When a (101)-oriented surface of ordered Mg₀.₅Hg₀.₅SiAs₂ (space group I4̄, #82) (top layer a half layer of Hg, then As) is calculated with r2SCAN, the mean surface energy γ is 0.79 J/m2 and the mean tensile surface stress τ (in-plane average) is 0.3 N/m.
We ran r2SCAN+rVV10 on ScPTe (space group Pmmn, #59) and found that its DOS at E_F with SOC is 0.35 per eV per atom.
When a (010)-oriented surface of Ti₄GaC₂ (space group Cmcm, #63) (top layer 2 Ti, then Ti and, on the other side, top layer Ti, then Ga) is calculated with r2SCAN, the mean surface energy γ is 2.98 J/m2 and the mean tensile surface stress τ (in-plane average) is 0.1 N/m.
When neutral V_Ir in A15 Nb₃Ir (Ir-rich) is calculated with r2SCAN, the formation energy without structural relaxation is 5.50 eV and the ΔM_tot is 0.0 Bohr magnetons.
When Cl_O in Li₂PdO₂ (space group Immm, #71) is calculated with r2SCAN with HSE06 band edges (remark: further charges may be stable), the ZPL (h⁺ capture at q = 0) is 2.09 eV, the d_FC (hole capture, initial charge state 0) is 0.53 eV, the average phonon energy for hole capture in charge state 0 is 65 meV, the lower limit on the Huang–Rhys factor for hole capture by a center of charge 0 is 8.1, the classical barrier for nonradiative hole capture in charge state 0 is 1.15 eV and the luminescence band maximum for radiative capture of a hole by the defect with charge 0 is 1.56 eV.
When a (010)-oriented surface of vivianite (Fe₃(PO₄)₂·8H₂O) (top layer 2 H, then 2 O and 2 H, from the bulk band edges) is calculated with r2SCAN+U+rVV10, the electron affinity χ is 1.0 eV.
When Se vacancy in MgCdTeSe (space group R3m) (in the growth that favours it most) is calculated with r2SCAN+rVV10 with HSE06 band edges (remark: further charges may be stable), the defect formation energy at the valence band maximum (q = +2) is 0.72 eV, the defect formation energy at the valence band maximum (q = 0) is 1.77 eV, the defect formation energy at the valence band maximum (q = -1) is 3.68 eV and the defect formation energy at the valence band maximum (q = -2) is 5.98 eV.
When the gold–rhodium anti-site defect pair in Ba₈Rh₂Au₃ (space group C2/m, #12) (charge: 0) is calculated with r2SCAN, the site-exchange energy for two neighboring atoms is -0.18 eV.
When Mg on Y's site in Y4N2S3 (space group Pnnm) (site 4g at 0.21 0.44 0) is calculated with r2SCAN with HSE06 band edges (remark: further charges may be stable), the PL band width W(300 K) for electron capture by the 0 state is 0.48 eV.
When P as a dilute alloying solute in CaCo₂Ge₂ (space group I4/mmm, #139) is calculated with r2SCAN (remark: it replaces Ge; with a chemical potential of -0.48 eV for the replaced atom), the dissolution energy from the elemental solute is -1.69 eV.
We ran r2SCAN on a (102)-oriented surface of ErBi₂O₄Cl (space group P4/mmm, #123) (top layer O, then O and Bi, from the bulk band edges) (remark: 4f levels left out) and found that its VBM depth below vacuum is 6.0 eV.
When a (001)-oriented surface of ZrAuZnSn (space group Pmmm, #47) (top layer AuZn, then ZrSn) is calculated with r2SCAN, the WF is 4.2 eV.